Simulation summary

Crystal	System	Functional	Remark	Result
amorphous ternary oxide containing indium and gallium in a mole ratio of 3 to 1	O atom (neighbours In at 2.05 Å (which has 4 O), In at 2.14 Å (6 O), In at 2.22 Å (6 O), In at 2.51 Å (6 O)), defect-free, quenched sample 7, 1 eV broadening, energy scale calibrated to ZnO's measured peak	r²SCAN with a full core hole	such values missed their lab check; a learned potential made the glass	onset of the O K-edge absorption (where the cross-section reaches 0.25 Mb) 531.51 eV; centroid of the O K-edge absorption (over 528 to 548 eV) 537.89 eV; peak energy of the O K-edge absorption (1st of 3 peaks) 533.9 eV; peak energy of the O K-edge absorption (2nd of 3 peaks) 537.2 eV; peak energy of the O K-edge absorption (3rd of 3 peaks) 541.0 eV
amorphous InGaZnO4 with a low mass density of 4.75 g cm⁻³	O atom (neighbours Ga at 1.84 Å (which has 4 O), Zn at 1.94 Å (4 O), In at 2.12 Å (5 O)), defect-free, quenched sample 8, 1 eV broadening, energy scale calibrated to ZnO's measured peak	r²SCAN with a full core hole	such values missed their lab check; a learned potential made the glass	onset of the O K-edge absorption (where the cross-section reaches 0.25 Mb) 531.94 eV; centroid of the O K-edge absorption (over 528 to 548 eV) 538.58 eV; peak energy of the O K-edge absorption (1st of 2 peaks) 533.4 eV; peak energy of the O K-edge absorption (2nd of 2 peaks) 537.0 eV
non-crystalline In–Ga–Zn oxide with [In]:[Ga]:[Zn] = 1:3:6	random O atom, defect-free	r²SCAN with half a core hole	such values missed their lab check; a learned potential made the glass	onset of the O K-edge absorption (where the cross-section reaches 0.25 Mb, with 1 eV broadening, calibrated to ZnO's measured peak, mean over the 6 sites where it's bonded to 1 In and 3 Zn) 531.76 eV; onset of the O K-edge absorption (where the cross-section reaches 0.25 Mb, with 1 eV broadening, calibrated to ZnO's measured peak, mean over the 3 sites where it's bonded to 4 Zn) 532.12 eV; centroid of the O K-edge absorption (over 528 to 548 eV, with 1 eV broadening, calibrated to ZnO's measured peak, mean over 64 sites) 538.92 eV; centroid of the O K-edge absorption (over 528 to 548 eV, with 1 eV broadening, calibrated to ZnO's measured peak, lowest of 64 sites) 538.35 eV; centroid of the O K-edge absorption (over 528 to 548 eV, with 1 eV broadening, calibrated to ZnO's measured peak, highest of 64 sites) 539.44 eV; scatter (1σ) of the centroid of the O K-edge absorption (over 64 sites) 0.24 eV
amorphous In-Ga-Zn oxide (In:Ga:Zn = 1:2:1)	O atom (neighbours Ga at 1.94 Å (which has 5 O), Ga at 1.98 Å (5 O), Zn at 1.99 Å (4 O), Zn at 2.48 Å (4 O); 2.53 Å from the defect) at an O vacancy (charge 0; the missing O was bonded to 1 In and 2 Zn; nearest metals Zn at 1.6 Å, In at 1.6 Å, Zn at 1.9 Å, Ga at 3.4 Å and Ga at 3.6 Å), 1 eV broadening, energy scale calibrated to ZnO's measured peak	r²SCAN with a full core hole	such values missed their lab check; a learned potential made the glass	onset of the O K-edge absorption (where the cross-section reaches 0.25 Mb) 531.92 eV; centroid of the O K-edge absorption (over 528 to 548 eV) 538.27 eV; peak energy of the O K-edge absorption (1st of 4 peaks) 533.5 eV; peak energy of the O K-edge absorption (2nd of 4 peaks) 534.9 eV; peak energy of the O K-edge absorption (3rd of 4 peaks) 540.5 eV; peak energy of the O K-edge absorption (4th of 4 peaks) 542.9 eV
amorphous In-Zn oxide (In:Zn = 1:2)	O atom (neighbours In at 2.11 Å (which has 5 O), In at 2.14 Å (6 O), In at 2.14 Å (6 O), In at 2.27 Å (5 O)), defect-free, quenched sample 2, 1 eV broadening, energy scale calibrated to ZnO's measured peak	r²SCAN with half a core hole	such values missed their lab check; a learned potential made the glass	onset of the O K-edge absorption (where the cross-section reaches 0.25 Mb) 531.69 eV; centroid of the O K-edge absorption (over 528 to 548 eV) 538.71 eV; peak energy of the O K-edge absorption (1st of 3 peaks) 533.8 eV; peak energy of the O K-edge absorption (2nd of 3 peaks) 541.1 eV; peak energy of the O K-edge absorption (3rd of 3 peaks) 547.0 eV
amorphous ternary oxide containing gallium and zinc in a mole ratio of 5 to 1	O atom (neighbours Ga at 1.87 Å (which has 4 O), Ga at 1.88 Å (5 O), Ga at 1.89 Å (4 O); 2.45 Å from the defect) at an O vacancy (charge 0; the missing O was bonded to 2 Ga and 1 Zn; nearest metals Ga at 1.3 Å, Zn at 1.8 Å, Ga at 2.4 Å, Ga at 2.9 Å and Zn at 3.5 Å), 1 eV broadening, energy scale calibrated to ZnO's measured peak	r²SCAN with half a core hole	such values missed their lab check; a learned potential made the glass	onset of the O K-edge absorption (where the cross-section reaches 0.25 Mb) 533.09 eV; centroid of the O K-edge absorption (over 528 to 548 eV) 539.27 eV; peak energy of the O K-edge absorption (1st of 2 peaks) 535.7 eV; peak energy of the O K-edge absorption (2nd of 2 peaks) 539.4 eV
amorphous Ga-Zn oxide (Ga:Zn = 1:2)	O atom (neighbours Ga at 1.84 Å (which has 4 O), Zn at 1.91 Å (4 O), Ga at 1.94 Å (5 O)), defect-free, quenched sample 4, 1 eV broadening, energy scale calibrated to ZnO's measured peak	r²SCAN with a full core hole	such values missed their lab check; a learned potential made the glass	onset of the O K-edge absorption (where the cross-section reaches 0.25 Mb) 532.60 eV; centroid of the O K-edge absorption (over 528 to 548 eV) 538.72 eV; peak energy of the O K-edge absorption (the only peak) 534.5 eV
non-crystalline In–Ga–Zn oxide with [In]:[Ga]:[Zn] = 3:1:1	O atom (neighbours Ga at 2.09 Å (which has 5 O), In at 2.18 Å (5 O), In at 2.18 Å (6 O), Zn at 2.29 Å (4 O), In at 2.29 Å (6 O)), defect-free, quenched sample 7, 1 eV broadening, energy scale calibrated to ZnO's measured peak	r²SCAN with a full core hole	such values missed their lab check; a learned potential made the glass	onset of the O K-edge absorption (where the cross-section reaches 0.25 Mb) 532.08 eV; centroid of the O K-edge absorption (over 528 to 548 eV) 538.53 eV; peak energy of the O K-edge absorption (1st of 4 peaks) 534.5 eV; peak energy of the O K-edge absorption (2nd of 4 peaks) 537.8 eV; peak energy of the O K-edge absorption (3rd of 4 peaks) 540.3 eV; peak energy of the O K-edge absorption (4th of 4 peaks) 544.2 eV
non-crystalline In–Ga–Zn oxide with [In]:[Ga]:[Zn] = 2:1:2	O atom (neighbours Ga at 1.88 Å (which has 5 O), Zn at 2.04 Å (4 O), In at 2.18 Å (4 O), In at 2.25 Å (6 O); 2.43 Å from the defect) at an O vacancy (charge +2; the missing O was bonded to 2 In and 1 Zn; nearest metals In at 1.7 Å, In at 2.4 Å, Zn at 2.8 Å, Ga at 3.1 Å and Zn at 3.5 Å), 1 eV broadening, energy scale calibrated to ZnO's measured peak	r²SCAN with half a core hole	such values missed their lab check; a learned potential made the glass	onset of the O K-edge absorption (where the cross-section reaches 0.25 Mb) 532.04 eV; centroid of the O K-edge absorption (over 528 to 548 eV) 538.56 eV; peak energy of the O K-edge absorption (1st of 2 peaks) 534.4 eV; peak energy of the O K-edge absorption (2nd of 2 peaks) 537.6 eV
non-crystalline In–Ga–Zn oxide with [In]:[Ga]:[Zn] = 3:2:1	O atom (neighbours Ga at 1.85 Å (which has 4 O), In at 2.05 Å (5 O), In at 2.12 Å (6 O)), defect-free, quenched sample 4, 1 eV broadening, energy scale calibrated to ZnO's measured peak	r²SCAN with a full core hole	such values missed their lab check; a learned potential made the glass	onset of the O K-edge absorption (where the cross-section reaches 0.25 Mb) 531.92 eV; centroid of the O K-edge absorption (over 528 to 548 eV) 538.54 eV; peak energy of the O K-edge absorption (1st of 2 peaks) 534.0 eV; peak energy of the O K-edge absorption (2nd of 2 peaks) 538.7 eV
non-crystalline In–Ga–Zn oxide with [In]:[Ga]:[Zn] = 3:1:2	O atom (neighbours Zn at 1.96 Å (which has 5 O), In at 2.10 Å (6 O), In at 2.22 Å (6 O)), defect-free, quenched sample 6, 1 eV broadening, energy scale calibrated to ZnO's measured peak	r²SCAN with half a core hole	such values missed their lab check; a learned potential made the glass	onset of the O K-edge absorption (where the cross-section reaches 0.25 Mb) 530.78 eV; centroid of the O K-edge absorption (over 528 to 548 eV) 538.51 eV; peak energy of the O K-edge absorption (1st of 4 peaks) 533.4 eV; peak energy of the O K-edge absorption (2nd of 4 peaks) 537.5 eV; peak energy of the O K-edge absorption (3rd of 4 peaks) 541.8 eV; peak energy of the O K-edge absorption (4th of 4 peaks) 547.2 eV
non-crystalline In–Ga–Zn oxide with [In]:[Ga]:[Zn] = 2:2:1	O atom (neighbours Ga at 1.88 Å (which has 4 O), Ga at 1.90 Å (4 O), In at 2.12 Å (6 O)), defect-free, quenched sample 7, 1 eV broadening, energy scale calibrated to ZnO's measured peak	r²SCAN with a full core hole	such values missed their lab check; a learned potential made the glass	onset of the O K-edge absorption (where the cross-section reaches 0.25 Mb) 532.57 eV; centroid of the O K-edge absorption (over 528 to 548 eV) 538.46 eV; peak energy of the O K-edge absorption (1st of 3 peaks) 534.2 eV; peak energy of the O K-edge absorption (2nd of 3 peaks) 536.8 eV; peak energy of the O K-edge absorption (3rd of 3 peaks) 543.4 eV